## ordered InTe<sub>0.5</sub>Se<sub>0.5</sub> [P-6m2, hexagonal], neutral Te-site vacancy, Te-rich conditions
r2SCAN+rVV10 results
formation energy: 1.91 eV